First-principles data

| crystal | symmetry | case | theory | remark | result |
|---|---|---|---|---|---|
| V3Si2 | #127 | (100)-oriented surface, 9.5-Å-thick slab | r2SCAN | - | E_vac − EF 4.5 eV |
| Ti2CrCo | Fm-3m | (110) surface, 6.3 Å film | PBEsol | - | E_vac − EF 4.4 eV |
| Na2AgPbCl6 | #146 | neutral Cl vacancy (V_Cl) (site 1 of 2), 30-atom supercell | LDA | - | near-Fermi-level density of states (DOS, window half-width ≈ 0.4 eV) 0.264 states/eV per atom |
| YIrZn4 | #216 | neutral Zn-on-Ir antisite defect (Zn_Ir), vs. pure elements, 24 atoms/cell | r2SCAN | - | formation energy E_f 2.9 eV |
| Ti3CN2 | #63 | (001)-oriented surface, 8.5-Å-thick slab | r2SCAN | - | near-Fermi-level density of states (DOS, window half-width ≈ 0.2 eV) 0.311 states/eV per atom |
| BiSbSe3 | Cm | - | N12 | - | CBM effective mass 0.15 m0 |
| V7PbAl4C4 | #8 | two solute atoms near each other | r2SCAN | doubtful: it includes the strain energy of another functional's geometry | pair association energy (negative favors association) -2.926 eV |
| Fe2Pd5 | #15 | - | PET-OMat-S (machine-learned potential) | - | volume per atom 15 Å³ per atom |
| La5Cu4Zn | #123 | - | GAM | - | near-Fermi-level density of states (DOS, window half-width ≈ 0.2 eV) 1.150 states/eV per atom |
| SrIr6SiAs3 | P-6m2 | - | r2SCAN | - | lattice parameter a 7.181 Å; length of lattice vector c 3.879 Å |
| CsKGeF6 | #5 | - | HSE06 | - | computed energy band gap 8.2 eV |
| Y2ZnGa3 | P3m1 | neutral Ga vacancy (site 1 of 3), 24-atom cell | r2SCAN+D3(BJ) | - | near-Fermi-level density of states (DOS, window half-width ≈ 0.4 eV) 0.434 states/eV per atom |
| MgCd2Cl6 | #12 | 2D form, N = 3 layers | LDA | - | CBM effective mass 0.85 m0 |
| WRh3 | #194 | Si replacing Rh (Si_Rh), 1-in-18 replacement | r2SCAN | doubtful | substitutional energy 0.0 eV |
| Ta4N5 | I4/m | - | r2SCAN | - | near-Fermi-level density of states (DOS, window half-width ≈ 0.2 eV) 0.163 states/eV per atom |
| TiHg | - | slab model of the (101) surface, thickness ≈ 14 Å, Pd substituted for the outermost Hg | PBEsol | doubtful | average distance from each atom to its closest neighbor 2.778 Å; vertical distance between the top and bottom atoms 11.66 Å; dNN between a substituted site and the rest of the film 2.629 Å |